Computed values

[r2SCAN+D3(BJ)] SO2 (space group P21) (remark: doubtful): lattice constant a = 3.956 angstrom
[r2SCAN meta-GGA] NbMnFe (space group Imma, #74), uniaxially strained by -1% along [100]: lattice constant a = 4.625 angstrom, lattice parameter b = 4.858 angstrom, lattice constant c = 6.748 angstrom, ρ_calc = 8.925 g/cm^3, average nearest-neighbor distance ⟨d_NN⟩ = 2.477 angstrom, minimum first-shell distance around Mn = 2.312 angstrom
[r2SCAN meta-GGA] NiSiP2 (space group P-4m2, #115), C222-ordered: lattice constant a = 3.693 angstrom, lattice constant c = 4.911 angstrom, ρ_calc = 3.712 g/cm^3, average nearest-neighbor distance ⟨d_NN⟩ = 2.205 angstrom
[r2SCAN meta-GGA] MoPSb (space group Cmc2_1, #36), under biaxial strain of -0.8% in the (100) plane: lattice constant a = 3.292 angstrom, lattice parameter b = 11.94 angstrom, lattice constant c = 5.421 angstrom, ρ_calc = 7.749 g/cm^3, average nearest-neighbor distance ⟨d_NN⟩ = 2.500 angstrom, minimum first-shell distance around Sb = 2.508 angstrom